[DFT (PBE)] Li7 Pb2 in Cmmm, orthorhombic, -0.75% axial strain in the [100] direction: near-Fermi-level density of states (DOS, window half-width ≈ 0.4 eV) = 0.198 states/eV per atom
[PBE+D3(BJ)] Ag2 Mg3 Se4 in P4̄3m, cubic: calculated minimum direct energy gap = 0.955 eV
[GLLB-SC] Cl1 I1 Tl2 in Amm2, orthorhombic, -4.5% axial strain in the [100] direction: calculated minimum direct energy gap = 2.944 eV
[r²SCAN+rVV10] W3HfS8 in P-6m2, -3% biaxial strain in the (0001) plane: near-Fermi-level density of states (DOS, window half-width ≈ 0.4 eV) = 0.101 states/eV per atom
[DFT (PBE)] SmScNi2Pb in P42/mnm: lattice parameter a = 7.441 angstrom, c lattice constant = 7.080 angstrom
[SevenNet-0 (machine-learned potential)] Ge1 Ru4 Si1 in P6̄m2, hexagonal: elastic stiffness constant C11 = 255.5 GPa, elastic stiffness constant C12 = 311.2 GPa, elastic stiffness constant C13 = 193.8 GPa, elastic stiffness constant C33 = 314.9 GPa, elastic stiffness constant C44 = 16.92 GPa
[DFT (PBEsol)] Pb6 Se1 Te5 in P3̄m1, trigonal, under uniaxial strain of +2% in the [112̄0] direction, other dimensions fixed (remark: doubtful): hole eff. mass (directional harmonic avg.) = 0.110 m_0
[DFT (PBE)] YOCl (yttrium oxychloride), sheet: average in-plane Young's modulus Y_2D = 109.7 N/m
[DFT (PBE)] CuGaBTe4 in I-4: enthalpy of formation = -0.01 eV/atom
[DFT (r2SCAN)] Na9Ga4 in Cmcm, +2% biaxial strain in the (001) plane: lattice parameter a = 5.446 angstrom, lattice parameter b = 9.437 angstrom, c lattice constant = 27.14 angstrom, mass density = 2.314 g/cm3, avg. NN distance r_NN = 2.896 angstrom, minimum first-shell coordination distance d_min of Ga = 2.386 angstrom
[DFT (r2SCAN)] C (carbon), sheet, under an in-plane biaxial strain of +0.8% (remark: without LO-TO splitting): ω_max(Γ) = 1551 cm⁻¹
[DFT (PBE)] Co1 Ni2 Pt3 Si3 in P3m1, trigonal: net magnetization = 0.22 μB/atom
[MACE-MPA-0 (machine-learned potential)] Ca1 La2 O6 Zr1 in P2₁/c, monoclinic: bulk elastic modulus = 127 GPa
[MACE-MPA-0 (machine-learned potential)] Al2 B1 Ga1 N4 in Cm, monoclinic: enthalpy of formation = -0.81 eV/atom
[WC] PdPtSi2 in P21/m (remark: doubtful: it includes the strain energy of another functional's geometry): enthalpy of formation = -0.67 eV/atom
[AM05] Cd1 Se2 Zn1 in P3m1, trigonal: atomic volume = 25.9 A^3/atom
[DFT (PBEsol)] Ca1 Sc1 Se2 Te2 Y1 in P2/m, monoclinic: lattice parameter a = 6.891 angstrom, lattice parameter b = 4.160 angstrom, c lattice constant = 7.162 angstrom, mass density = 4.867 g/cm3, avg. NN distance r_NN = 2.790 angstrom, conventional unit cell angle β = 102.7 degrees
[DFT (PBEsol)] ZrTi3O8 in P2/m: hole eff. mass (directional harmonic avg.) = 2.148 m_0
[PET-MAD-S 1.6 (machine-learned potential)] Mo1 O6 Re1 in Cmmm, orthorhombic, +0.75% biaxial strain parallel to (100): atomic volume = 14.8 A^3/atom
[r²SCAN+D3(BJ)] Mg1 O6 Sn5 in Pm, monoclinic, pressurized to 2.5 GPa: maximum first-shell bond length around magnesium = 2.019 angstrom, dilatation ΔV/V = -6.579 %
[DFT (PBE)] FeNiB2 in Amm2: near-Fermi-level density of states (DOS, window half-width ≈ 0.2 eV) = 0.427 states/eV per atom, Fermi-surface average of v_F = 3.194 10⁵ m/s, spin polarisation near the Fermi level = 8.55 %, largest local magnetic moment (spin contribution) = 1.014 μ_B
[HSE06@PBE] HfSSe, sheet, +1.6% uniaxial strain along a shortest lattice vector: electron affinity = 4.56 eV
[MACE-MPA-0 (machine-learned potential)] Mn1 O3 Zr1 in R3c, rhombohedral, -3% biaxial strain parallel to (0001): atomic volume = 12.7 A^3/atom
[PBE+D3(BJ)] kochkarite (PbBi₄Te₇), +1.5% biaxial strain parallel to (0001): atomic volume = 33.9 A^3/atom